Q: What does r2SCAN + harmonic transition-state theory give for H hopping between interstitial positions in hafnium (P63/mmc, hexagonal) (slowest diffusion direction, almost isotropic, tunneling neglected) (remark: this method missed its lab check on activation energies)?
A: The log10 of the diffusivity in m²/s (100 °C) is -12.8, the log10 of the diffusivity in m²/s (400 °C) is -9.9, the log10 of the diffusivity in m²/s (800 °C) is -8.5, the activation energy of diffusion (Arrhenius slope at 400 °C) is 0.48 eV and the log10 of the diffusion prefactor D0 in m²/s (400 °C) is -6.3.

Q: What does r2SCAN-D4//ωB97X-D3(BJ) give for the gas-phase electron-impact dissociative ionization AsF + e⁻ → F⁺ + As + 2e⁻ (remark: not checked against measurements)?
A: The thermochemical threshold energy at 0 K is 21.81 eV.

Q: What does HSE06 give for a H interstitial defect (H_i) in CuAu-I GaAlAs2 (ordered alloy) (remark: a lower state may be missing)?
A: The transition level above valence band (+1/-1) is 0.90 eV and the transition level below conduction band (+1/-1) is 0.94 eV.

Q: What does r²SCAN give for an Ir substitutional on Hf (IrHf) in monoclinic hafnia (charge -3, atom: Ir with 4 O at 2.01 to 2.08 Å and 1 Hf at 2.66 Å, part of the defect)?
A: The Bader charge of Ir (ground state) is 0.56 e.

Q: What does scalar-relativistic Hartree-Fock give for an isolated pair of neutral P and V atoms (lowest electronic state found, relative to the separate atoms) (remark: not checked against measurements)?
A: The interaction energy (1 Å apart) is 71.12 eV, the interaction energy (1.1 Å apart) is 46.31 eV, the interaction energy (1.2 Å apart) is 30.37 eV, the interaction energy (1.3 Å apart) is 20.42 eV, the interaction energy (1.4 Å apart) is 13.96 eV and the interaction energy (1.5 Å apart) is 9.617 eV.

Q: What does r²SCAN give for Br on Ge's site in zinc-blende GeSi (F-43m) (ordered model, charge +1) (remark: rough, as its electronic state depends on the k-points)?
A: The distance from Br to Si (the nearest Si) is 2.58 Å and the distance from Br to Si (the 2nd to 4th nearest Si) is 2.80 Å.

Task: estimate the PBEsol + Landauer transport result for the C11b WSi2(110) / 4 atomic planes of hcp Ru(0001) / C11b WSi2(110) junction (bottom layer first, 1, 3 and 1 surface cells matched in that order, strain at most 2.5%, close-packed rows parallel) (remark: the same calculation in r2SCAN missed its lab check on sharp joins of pure metals; an idealized interface; sensitive to the cell, as the crystal has few channels; a lower structure may exist).
Answer: specific resistance 11.0 fΩ m², mean electron reflection probability 60.5 % and Landauer conductance per area 0.05502 ×10¹⁵ S/m²

Q: What does r2SCAN+rVV10 give for GaMe3 adsorbed on bare InP(110) (coverage 0.68 per nm², intact) (remark: at best metastable, as a reacted form is lower in r2SCAN+rVV10)?
A: The deformation energy of the surface is 0.16 eV, the deformation energy of the adsorbate is 0.47 eV, the interaction energy of the deformed adsorbate and surface is -1.87 eV and the nonlocal dispersion term of the adsorption energy is -0.37 eV.

Q: What does DLPNO-CCSD(T)/CBS//B3LYP-D4 plus ωB97M-V/SMD solvation with no outer waters give for the complex formation equilibrium [In(H2O)6]³⁺ + C2O4²⁻ ⇄ [In(C2O4)(H2O)4]⁺ + 2 H2O in aqueous medium (ligand, in any protonation state: oxalate) (remark: the same calculation in ωB97M-V/SMD missed its lab check; the method's mean absolute error on like measurements is 9.5 log units)?
A: The log10 of the binding constant at 25 °C is 23.5.

Task: estimate the r²SCAN result for an O atom (bonded to 2 In and 2 Ga; 2.94 Å from the defect) at interstitial H (charge -1; as H on metal; nearest metals Zn at 1.8 Å, In at 1.9 Å, Zn at 2.5 Å, In at 2.7 Å and Ga at 3.3 Å) in amorphous In-Ga-Zn oxide (In:Ga:Zn = 3:1:2) (remark: such values missed their lab check; a learned potential made the glass; usually not the lowest form at this charge; includes a lasting rearrangement of the glass).
Answer: quadrupole coupling C_Q of ¹⁷O -2.27 MHz and field-gradient asymmetry η 0.64

Q: What does LAK with a full core hole on r2SCAN geometries give for an O atom (neighbours Ga at 1.88 Å (which has 4 O), Ga at 1.88 Å (4 O), Ga at 1.96 Å (5 O)) in amorphous Ga2O3 (defect-free, quenched sample 2, 1 eV broadening, energy scale calibrated to ZnO's measured peak) (remark: not checked against measurements; a learned potential made the glass)?
A: The peak cross-section of the O K-edge absorption (1st of 2 peaks) is 1.31 Mb and the peak cross-section of the O K-edge absorption (2nd of 2 peaks) is 1.04 Mb.

Q: What does DD-RSH-CAM give for interstitial F in WO3 (P21/c) (remark: a lower state may be missing; a charge may not be stable; this method missed its lab check)?
A: The transition level above valence band (+2/+1) is 2.29 eV and the transition level below conduction band (+2/+1) is 1.58 eV.